crystal	method	work of separation per unit area [J m-2]	minimum distance across the interface d_min [Å]	work function difference (HfTe3 minus PdTe) [eV]
P21/m HfTe3(001) on P63/mmc PdTe(10-10)	r2SCAN+rVV10	0.351	3.21	0.0652